| Formula | Space group | Case | Theory | Remark | Result |
|---|---|---|---|---|---|
| Ta-Ni-Cu compound TaNi$_{4}$Cu | F$\bar{4}$3m, #216 | - | AM05 | - | electronic DOS in a window of about ±0.4 eV centered on the Fermi energy 0.715 states/eV per atom |
| La3Rh2CuIn3 | P31m | neutral In-on-La antisite, 27-atom cell | r²SCAN+rVV10 | - | electronic DOS in a window of about ±0.4 eV centered on the Fermi energy 0.589 states/eV per atom |
| Ti-W compound Ti$_{2}$W | P$\bar{3}$m1, #164 | - | DFT (PBEsol) | - | electronic DOS in a window of about ±0.4 eV centered on the Fermi energy 1.371 states/eV per atom |
| Ta-Ir compound TaIr$_{2}$ | Pnma, #62 | point defect Ti$_\text{Ta}$, 1 out of 8 | r2SCAN meta-GGA | - | electronic DOS in a window of about ±0.4 eV centered on the Fermi energy 0.519 states/eV per atom |
| W-Rh-Zn compound W$_{2}$Rh$_{3}$Zn | P4/mmm, #123 | - | DFT-LDA | - | electronic DOS in a window of about ±0.4 eV centered on the Fermi energy 0.584 states/eV per atom |
| La-Pt-Cu-Al compound La$_{2}$PtCu$_{3}$Al$_{4}$ | C222, #21 | point defect Hg$_\text{Al}$ (site 2 of 3), 1 out of 12 | r²SCAN+rVV10 | - | electronic DOS in a window of about ±0.4 eV centered on the Fermi energy 0.595 states/eV per atom |
| La-Sc-Hf-Pt compound LaScHfPt$_{2}$ | F222, #22 | - | r2SCAN meta-GGA | - | electronic DOS in a window of about ±0.4 eV centered on the Fermi energy 0.834 states/eV per atom; polycrystalline shear modulus in the Voigt-Reuss-Hill approximation 28.08 GPa; polycrystalline Young's modulus (Hill) 77.82 GPa; isotropic Poisson ratio (VRH) 0.386; polycrystalline longitudinal sound velocity 3.718 km s⁻¹; v$_{t}$ (polycrystal) 1.604 km s⁻¹ |
| Co2ZrSi2 | I4/mmm | - | r2SCAN meta-GGA | - | electronic DOS in a window of about ±0.4 eV centered on the Fermi energy 0.492 states/eV per atom |
| Ti-Nb-Pt compound TiNb$_{2}$Pt | P4$_{2}$/mmc, #131 | - | DFT (PBEsol) | - | electronic DOS in a window of about ±0.4 eV centered on the Fermi energy 0.880 states/eV per atom |
| Ni-Cu compound Ni$_{3}$Cu | P4/mmm, #123 | point defect Fe$_\text{Cu}$, 1 out of 8 | r2SCAN meta-GGA | - | electronic DOS in a window of about ±0.4 eV centered on the Fermi energy 0.972 states/eV per atom; spin polarization near E$_{F}$ -68.55 %; net magnetic moment of the simulation cell (spin only) 18.95 μB; highest spin moment of any atom 3.167 μB |
| Ca5Ge3H | I4/mcm | neutral H interstitial, 36-atom cell | DFT (PBEsol) | doubtful: it relaxed to a cell whose proportions differ from the given one's by over 8% | electronic DOS in a window of about ±0.4 eV centered on the Fermi energy 0.445 states/eV per atom |
| SrAg3Ga2 | C2/m | - | r2SCAN meta-GGA | - | electronic DOS in a window of about ±0.4 eV centered on the Fermi energy 0.423 states/eV per atom |
| Nb-Rh compound Nb$_{7}$Rh | R$\bar{3}$m, #166 | point defect Vac$_\text{Nb}^{×}$ (site 3 of 3), 32 atoms per supercell | r2SCAN meta-GGA | - | electronic DOS in a window of about ±0.4 eV centered on the Fermi energy 0.902 states/eV per atom |
| monoclinic Pt$_{3}$Si | - | point defect Mn$_\text{Si}$, 1 out of 8 | HSE06 hybrid DFT | - | electronic DOS in a window of about ±0.4 eV centered on the Fermi energy 0.299 states/eV per atom; spin polarization near E$_{F}$ -0.28 %; net magnetic moment of the simulation cell (spin only) 5.032 μB; highest spin moment of any atom 4.339 μB |
| L12 PdCu$_{3}$ | - | point defect Hf$_\text{Pd}$, 1 out of 8 | DFT (PBEsol) | - | electronic DOS in a window of about ±0.4 eV centered on the Fermi energy 0.389 states/eV per atom |
| Hf$_{5}$C$_{4}$N | C2/m, #12 | point defect Ti$_\text{Hf}$ (site 1 of 3), 1 out of 15 | r²SCAN+D3(BJ) | - | electronic DOS in a window of about ±0.4 eV centered on the Fermi energy 0.150 states/eV per atom |